DFT results

CrB-type yttrium monosilicide, -4.5% strain along [010], no Poisson relaxation; HSE06 hybrid DFT; theoretical bandgap 0.00 eV [lab value: unstrained YSi (Cmcm): band gap = 0 eV (metallic, no gap)]
Sr₂AuN (R3m); GW (G0W0 from r2SCAN); theoretical bandgap 0.98 eV